When Ru(0001) with H at the transition state for inward diffusion (15.7 H/nm² (9/cell), weakest-bound adatom, surface ↔ subsurface (≤ 2.15 Å deep), most stable site of each, rest on the surface) is calculated with rev-vdW-DF2, the signed vertical distance of H above the clean slab's top atoms is -0.24 angstrom, the nearest H–Ru separation is 1.72 angstrom, the minimum separation between this H and the remaining H adatoms is 3.04 angstrom and the Bader charge on H is -0.21 e.
When subsurface H_i in Cu(100) (H areal density 1.7 nm⁻², energetically preferred site between 2.15 and 4.3 Å deep) is calculated with rev-vdW-DF2, the signed vertical distance of H above the clean slab's top atoms is -3.52 angstrom, the nearest H–Cu separation is 1.84 angstrom and the Bader charge on H is -0.22 e.